Computed values

We ran GGA-PBEsol on NaLiSrBr₄ (No. 8) (remark: doubtful: the cell and its end members may not have kept one structure) and found that its energy of mixing from Li2SrBr4 and Na2SrBr4 in the C2/m structure is 9.006 meV/atom.